## polar orthorhombic HfO<sub>2</sub> (space group Pca2_1) with 6.25% of the cations replaced by Ca and 12.5% by Nb, zero stress, single Hf<sub>26</sub>Nb<sub>4</sub>Ca<sub>2</sub>O<sub>64</sub> SQS, homogeneous polarization switching via Pbcm, O ions crossing the cation planes
PBEsol results
remark: the same calculation in r2SCAN+rVV10 missed its lab check; real films switch at far lower fields
forward intrinsic coercive field (maximum-slope estimate from the switching path): 17.3 MV/cm
intrinsic coercive field from max. dE/dP along the path, backward switching: 20.7 MV/cm

## wz-GaN:Be,Si with 8.33% Be and 8.33% Si as percentages of all cation sites, zero pressure, single Ga<sub>40</sub>Be<sub>4</sub>Si<sub>4</sub>N<sub>48</sub> SQS realization, uniform (no nucleation or domain walls) switching through the layered hexagonal structure
PBEsol results
remark: the same calculation in r2SCAN+rVV10 missed its lab check; real films switch at far lower fields
forward intrinsic coercive field (maximum-slope estimate from the switching path): 36.3 MV/cm
intrinsic coercive field from max. dE/dP along the path, backward switching: 36.0 MV/cm

## o-HfO<sub>2</sub> (Pca2₁, polar) with 3.12% of O sites vacant and uncompensated, (111) orientation, +2% equibiaxial strain, Hf<sub>32</sub>O<sub>62</sub> simulation cell, homogeneous switching through the tetragonal (T) phase
PBEsol results
remark: the same calculation in r2SCAN+rVV10 missed its lab check; the tetragonal structure is distorted; real films switch at far lower fields
forward intrinsic coercive field (maximum-slope estimate from the switching path): 14.3 MV/cm
intrinsic coercive field from max. dE/dP along the path, backward switching: 16.0 MV/cm

## polar orthorhombic (Pca21) HfO2 with Y on 6.25% of the cation sites and Nb on 6.25% of the cation sites, (001) film at 0% biaxial strain, one quasi-random Hf28Y2Nb2O64 cell, uniform polarization reversal with oxygen crossing the cation planes, through Pbcm
PBEsol results
remark: the same calculation in r2SCAN+rVV10 missed its lab check; real films switch at far lower fields
forward intrinsic coercive field (maximum-slope estimate from the switching path): 17.9 MV/cm
intrinsic coercive field from max. dE/dP along the path, backward switching: 17.8 MV/cm

## polar orthorhombic Hf<sub>0.5</sub>Zr<sub>0.5</sub>O<sub>2</sub> (space group 29) with cation-site Er at 6.25% and compensating O vacancies on 1.56% of the O sublattice, -2% biaxially strained (001) film, disorder represented by a single Hf<sub>15</sub>Zr<sub>15</sub>Er<sub>2</sub>O<sub>63</sub> SQS, concerted polarization flip, polar and spacer layers exchanging roles
r2SCAN+rVV10 results
remark: this method missed its lab check; real films switch at far lower fields
forward intrinsic coercive field (maximum-slope estimate from the switching path): 10.8 MV/cm
intrinsic coercive field from max. dE/dP along the path, backward switching: 8.7 MV/cm

## polar orthorhombic HfO<sub>2</sub> (space group 29) with cation-site Y at 6.25% and compensating O vacancies on 1.56% of the O sublattice, (001) film, 0% biaxial strain, Hf<sub>30</sub>Y<sub>2</sub>O<sub>63</sub> SQS cell, homogeneous polarization switching via the tetragonal phase
r2SCAN results
remark: the same calculation in r2SCAN+rVV10 missed its lab check; the tetragonal structure is no minimum here, so the path may pass by others; real films switch at far lower fields
forward intrinsic coercive field (maximum-slope estimate from the switching path): 14.5 MV/cm
intrinsic coercive field from max. dE/dP along the path, backward switching: 12.6 MV/cm

## polar orthorhombic Hf<sub>0.25</sub>Zr<sub>0.75</sub>O<sub>2</sub> (space group 29) with cation-site Sr at 6.25% and compensating O vacancies on 3.12% of the O sublattice, zero stress, single Zr<sub>23</sub>Hf<sub>7</sub>Sr<sub>2</sub>O<sub>62</sub> SQS, homogeneous polarization switching via Pbcm, O ions crossing the cation planes
LDA results
remark: the same calculation in r2SCAN+rVV10 missed its lab check; real films switch at far lower fields
forward intrinsic coercive field (maximum-slope estimate from the switching path): 16.9 MV/cm
intrinsic coercive field from max. dE/dP along the path, backward switching: 16.8 MV/cm

## polar orthorhombic ZrO<sub>2</sub> (space group 29) with cation-site Be at 3.12% and compensating O vacancies on 1.56% of the O sublattice, (001) film, -2% biaxial strain, Zr<sub>31</sub>BeO<sub>63</sub> SQS cell, homogeneous polarization switching via the tetragonal phase
PBEsol results
remark: the same calculation in r2SCAN+rVV10 missed its lab check; real films switch at far lower fields
forward intrinsic coercive field (maximum-slope estimate from the switching path): 8.3 MV/cm
intrinsic coercive field from max. dE/dP along the path, backward switching: 10.8 MV/cm

## polar orthorhombic (Pca21) Hf0.75Zr0.25O2 with Ba on 3.12% of the cation sites and compensating vacancies on 1.56% of the O sites, stress-free, one quasi-random Hf23Zr8BaO63 cell, uniform polarization reversal through the tetragonal structure
r2SCAN+rVV10 results
remark: this method missed its lab check; real films switch at far lower fields
forward intrinsic coercive field (maximum-slope estimate from the switching path): 14.1 MV/cm
intrinsic coercive field from max. dE/dP along the path, backward switching: 7.9 MV/cm

## polar Pca2₁ phase of HfO<sub>2</sub> with 6.25 cat.% Ti, (111) film, -2% biaxial strain, Hf<sub>30</sub>Ti<sub>2</sub>O<sub>64</sub> SQS cell, homogeneous polarization switching via the tetragonal phase
PBEsol results
remark: the same calculation in r2SCAN+rVV10 missed its lab check; real films switch at far lower fields
forward intrinsic coercive field (maximum-slope estimate from the switching path): 12.4 MV/cm
intrinsic coercive field from max. dE/dP along the path, backward switching: 11.2 MV/cm

## polar orthorhombic Hf<sub>0.5</sub>Zr<sub>0.5</sub>O<sub>2</sub> (space group 29) with cation-site Ba at 3.12% and compensating O vacancies on 1.56% of the O sublattice, (001)-oriented film at 0% epitaxial strain, biaxial, one Zr<sub>16</sub>Hf<sub>15</sub>BaO<sub>63</sub> special quasirandom structure, uniform switching through the Pbcm phase, oxygen ions passing through the cation planes
r2SCAN results
remark: the same calculation in r2SCAN+rVV10 missed its lab check; real films switch at far lower fields
forward intrinsic coercive field (maximum-slope estimate from the switching path): 18.2 MV/cm
intrinsic coercive field from max. dE/dP along the path, backward switching: 17.1 MV/cm

## wz-GaN:Mg,Ge with 16.7% Mg and 16.7% Ge as percentages of all cation sites, zero pressure, single Ga<sub>32</sub>Mg<sub>8</sub>Ge<sub>8</sub>N<sub>48</sub> SQS realization, uniform (no nucleation or domain walls) switching through the layered hexagonal structure
PBEsol results
remark: the same calculation in r2SCAN+rVV10 missed its lab check; real films switch at far lower fields
forward intrinsic coercive field (maximum-slope estimate from the switching path): 38.2 MV/cm
intrinsic coercive field from max. dE/dP along the path, backward switching: 38.5 MV/cm

## polar orthorhombic (Pca21) ZrO2 with uncompensated vacancies on 1.56% of the O sites, (111) film at -2% biaxial strain, Zr32O63 cell, uniform polarization reversal through the tetragonal structure
PBEsol results
remark: the same calculation in r2SCAN+rVV10 missed its lab check; real films switch at far lower fields
forward intrinsic coercive field (maximum-slope estimate from the switching path): 8.6 MV/cm
intrinsic coercive field from max. dE/dP along the path, backward switching: 8.5 MV/cm

## wz-GaN:Ca,Si with 16.7% Ca and 16.7% Si as percentages of all cation sites, (0001)-oriented film at +2% epitaxial strain, biaxial, one Ga<sub>32</sub>Ca<sub>8</sub>Si<sub>8</sub>N<sub>48</sub> special quasirandom structure, uniform switching through the hexagonal layered (h-BN-type) phase
LDA results
remark: the same calculation in r2SCAN+rVV10 missed its lab check; real films switch at far lower fields
forward intrinsic coercive field (maximum-slope estimate from the switching path): 34.9 MV/cm
intrinsic coercive field from max. dE/dP along the path, backward switching: 35.9 MV/cm

## polar orthorhombic (Pca21) HfO2 with Er on 6.25% of the cation sites and compensating vacancies on 1.56% of the O sites, (111) film at 0% biaxial strain, one quasi-random Hf30Er2O63 cell, uniform polarization reversal with oxygen crossing the cation planes, through Pbcm
PBEsol results
remark: the same calculation in r2SCAN+rVV10 missed its lab check; real films switch at far lower fields
forward intrinsic coercive field (maximum-slope estimate from the switching path): 19.5 MV/cm
intrinsic coercive field from max. dE/dP along the path, backward switching: 18.6 MV/cm

## polar orthorhombic HfO<sub>2</sub> (space group 29) with cation-site Pr at 6.25% and compensating O vacancies on 1.56% of the O sublattice, zero stress, single Hf<sub>30</sub>Pr<sub>2</sub>O<sub>63</sub> SQS, homogeneous polarization switching via Pbcm, O ions crossing the cation planes
LDA results
remark: the same calculation in r2SCAN+rVV10 missed its lab check; real films switch at far lower fields
forward intrinsic coercive field (maximum-slope estimate from the switching path): 19.0 MV/cm
intrinsic coercive field from max. dE/dP along the path, backward switching: 18.4 MV/cm